When Al<sub>2</sub>FeLi<sub>3</sub>O<sub>6</sub> (C2/m, #12) is calculated with HSE06 with independent particles, the HSE06 Abbe number is 36.0, the electronic contribution to the relative permittivity from HSE06 bands at the independent-particle level is 3.23 and the optical absorption coefficient at 193 nm (HSE06 bands) is 34.10 per μm.
We ran HSE06 with independent particles on Rb2KScF6 (I4/m) and found that its HSE06 Abbe number is 96.4, its electronic contribution to the relative permittivity from HSE06 bands at the independent-particle level is 2.03 and its optical absorption coefficient at 193 nm (HSE06 bands) is 0 per μm.
We ran HSE06 with independent particles on ScLiRb2F6 (Fm-3m) and found that its HSE06 Abbe number is 97.3, its electronic contribution to the relative permittivity from HSE06 bands at the independent-particle level is 2.17 and its optical absorption coefficient at 193 nm (HSE06 bands) is 0 per μm.
When Ba3SeO6 (R-3) is calculated with HSE06 with independent particles, the HSE06 Abbe number is 43.2, the electronic contribution to the relative permittivity from HSE06 bands at the independent-particle level is 3.64 and the optical absorption coefficient at 193 nm (HSE06 bands) is 22.63 per μm.
We ran HSE06 with independent particles on MoF3 (R-3c) and found that its HSE06 Abbe number is 37.7, its electronic contribution to the relative permittivity from HSE06 bands at the independent-particle level is 2.58 and its optical absorption coefficient at 193 nm (HSE06 bands) is 6.374 per μm.
When Be<sub>2</sub>Te<sub>3</sub>Zn (Cc, #9) is calculated with HSE06 with independent particles, the HSE06 Abbe number is 13.6, the electronic contribution to the relative permittivity from HSE06 bands at the independent-particle level is 6.77 and the optical absorption coefficient at 248 nm (HSE06 bands) is 79.87 per μm.
When F<sub>5</sub>K<sub>2</sub>Mo (C2/c, #15) is calculated with HSE06 with independent particles, the HSE06 Abbe number is 71.1, the electronic contribution to the relative permittivity from HSE06 bands at the independent-particle level is 2.09 and the optical absorption coefficient at 193 nm (HSE06 bands) is 1.67 per μm.
When LiO<sub>6</sub>RuSr<sub>3</sub> (R-3c, #167) is calculated with HSE06 with independent particles, the HSE06 Abbe number is 8.9, the electronic contribution to the relative permittivity from HSE06 bands at the independent-particle level is 4.31 and the optical absorption coefficient at 193 nm (HSE06 bands) is 42.12 per μm.
When Ba<sub>2</sub>O<sub>6</sub>SrTe (R-3, #148) is calculated with HSE06 with independent particles, the HSE06 Abbe number is 48.9, the electronic contribution to the relative permittivity from HSE06 bands at the independent-particle level is 3.41 and the optical absorption coefficient at 193 nm (HSE06 bands) is 9.41 per μm.